compound; case; functional; remark; result
NH2N* on Ru(0001); -; rev-vdW-DF2; -; "net adsorbate charge (Bader partitioning of the electron density) -0.51 e; Δφ on adsorption at 1.02 nm² per adsorbate -0.84 eV; highest unscaled harmonic adsorbate frequency ω_max 3420 cm-1"
COH adsorbed on Mo/Si-terminated tetragonal MoSi2(110); -; rev-vdW-DF2; -; "net adsorbate charge (Bader partitioning of the electron density) -1.57 e; Δφ on adsorption at 1.25 nm² per adsorbate -0.03 eV; highest unscaled harmonic adsorbate frequency ω_max 3590 cm-1"
CCHCHCC on Al/Sc-terminated Al3Sc(111); -; rev-vdW-DF2; -; "net adsorbate charge (Bader partitioning of the electron density) -2.91 e; Δφ on adsorption at 1.16 nm² per adsorbate -0.21 eV; highest unscaled harmonic adsorbate frequency ω_max 3085 cm-1"
CoCp(CO)2 adsorbed on Si-terminated CoSi2(111) precovered with 1.3 Co(Cp) per nm²; 1.49 nm² cell; rev-vdW-DF2; an adsorbed state may be short-lived; "net adsorbate charge (Bader partitioning of the electron density) -0.44 e; adsorption-induced work function change -0.18 eV; highest unscaled harmonic adsorbate frequency ω_max 3159 cm-1"
OH adsorbate on Si(110) with a complete Si–H termination layer; adsorbed as the whole molecule, 0.80 per square nanometre; r2SCAN+rVV10; a bond of the surface opens; "Bader net charge on the adsorbed molecule or its fragments -0.85 e; VL shift upon adsorption -0.03 eV; absolute Hirshfeld spin moment of the adsorbate 0.04 μ_B"
CH3CH(C)NCHCNC(CH2)CH2* on Ni(111); -; rev-vdW-DF2; -; "net adsorbate charge (Bader partitioning of the electron density) -1.20 e; Δφ on adsorption at 1.32 nm² per adsorbate -0.83 eV; highest unscaled harmonic adsorbate frequency ω_max 3081 cm-1"
CoCp(CO)2 adsorbed on bare NiAl(110); adsorbed as the whole molecule, 1.08 per square nanometre; r2SCAN+rVV10; -; "Bader net charge on the adsorbed molecule or its fragments -0.77 e; work function change upon adsorption -0.68 eV"
CNH2 adsorbate on NiSi2(111), Si-terminated; -; rev-vdW-DF2; -; "net adsorbate charge (Bader partitioning of the electron density) -1.05 e; Δφ on adsorption at 1.15 nm² per adsorbate -0.53 eV; highest unscaled harmonic adsorbate frequency ω_max 3510 cm-1"